First-principles data

r2SCAN+rVV10 run on cesium zinc phosphide CsZnP (space group P6₃/mmc, hexagonal) finished: decomposition energy (negative if stable) = -79 meV per atom
r2SCAN+rVV10 run on BaP2 (space group C2/c) finished: decomposition energy (negative if stable) = 24 meV per atom
r²SCAN run on lanthanum gadolinium oxide LaGdO₃ (space group P3m1, trigonal) finished: decomposition energy (negative if stable) = 30 meV per atom
r2SCAN+U run on BeMnSiO₄ (space group Pc, monoclinic) finished: decomposition energy (negative if stable) = 12 meV per atom